First-principles data

We ran DFT (LDA) on intermetallic Pt3Ag in P4/mmm and found that its enthalpy of formation is 0.04 eV per atom.

When RuRbKO2Cl4 in I-4m2 is calculated with DFT (LDA) (remark: doubtful: it includes the strain energy of another functional's geometry), the enthalpy of formation is -1.43 eV per atom.

We ran PET-OMAD-S+D3(BJ) (machine-learned potential) on GaMgTlI2Br4 in C2 and found that its enthalpy of formation is -1.13 eV per atom.

When yttrium indium iodide (YInI4) in C2/m is calculated with DFT (LDA), the enthalpy of formation is -1.49 eV per atom.

We ran DFT (r2SCAN) on Cd5ZnS4Se2 in Cm and found that its enthalpy of formation is -0.81 eV per atom.

We ran hybrid DFT (HSE06) on Sc4PAsBi2 in P2/m and found that its enthalpy of formation is -1.22 eV per atom.

When sodium calcium silver bromide (NaCa2AgBr6) in R3 is calculated with r²SCAN+D3(BJ)-ATM (remark: doubtful: it includes the strain energy of another functional's geometry), the enthalpy of formation is -1.99 eV per atom.

When barium strontium cadmium bromide (BaSrCdBr6) in Imm2 is calculated with vdW-DF2, the enthalpy of formation is -2.09 eV per atom.

When Ni3Si (Pm-3m) is measured, the formation enthalpy is -149 kJ/mol, or -0.386 eV/atom (298 K). We ran DFT-PBEsol on nickel silicide (Ni3Si) in P6_3/mmc and found that its enthalpy of formation is -0.50 eV per atom.

When AlB3PAs3 in Pm is calculated with DFT-PBEsol, the enthalpy of formation is 0.02 eV per atom.

When Al4PSb3 in Amm2 is calculated with DFT (r2SCAN), the enthalpy of formation is -0.33 eV per atom.

We ran DFT (LDA) on copper mercury aluminum selenide (CuHg2AlSe4) in I-42m and found that its enthalpy of formation is -0.41 eV per atom.

When indium aluminum arsenide (In4AlAs5) in Imm2 is calculated with DFT (LDA) (remark: doubtful: it includes the strain energy of another functional's geometry), the enthalpy of formation is -0.25 eV per atom.

In experiments on Li3N (hexagonal, P6/mmm), the formation enthalpy is -164.8 kJ/mol, or -0.427 eV/atom (298 K). We ran DFT (LDA) on Li3N in Pm-3m and found that its enthalpy of formation is -0.50 eV per atom.

When intermetallic Hg3Zn2Al in Cmmm is calculated with DFT (LDA) (remark: doubtful: it includes the strain energy of another functional's geometry), the enthalpy of formation is 0.12 eV per atom.

We ran PET-MAD-S 1.6 (machine-learned potential) on zinc tin selenide (Zn2SnSe4) in P-42m and found that its enthalpy of formation is -0.65 eV per atom.

We ran DFT (LDA) on Ti2SnO6 in Ima2 (remark: doubtful: it includes the strain energy of another functional's geometry) and found that its enthalpy of formation is -2.68 eV per atom.

When SnAg2MgSe3Te in Cm is calculated with DFT-PBEsol, the enthalpy of formation is -0.39 eV per atom.

We ran r²SCAN+D4 on Ag2SiSe3 in Cmc21 and found that its enthalpy of formation is -0.31 eV per atom.

When Cu2MgSiS2Se2 in Fmm2 is calculated with hybrid DFT (HSE06), the enthalpy of formation is -0.76 eV per atom.

We ran DFT-PBEsol on Co2FeZn in P4/mmm and found that its enthalpy of formation is 0.00 eV per atom.

We ran rev-vdW-DF2 on intermetallic MgRuCuSn in F-43m and found that its enthalpy of formation is -0.05 eV per atom.

We ran DFT (r2SCAN) on strontium titanium chloride (SrTiCl6) in R-3m and found that its enthalpy of formation is -2.13 eV per atom.

We ran DFT-PBEsol on L21 AlRu2Nb and found that its enthalpy of formation is -0.64 eV per atom.